Simulation summary

Calculations on a neutral vacancy on the O sublattice (VO) in NiTaO4 [I41md, no. 109] (oxygen-rich environment) with r2SCAN meta-GGA yield a defect formation energy of 1.82 eV.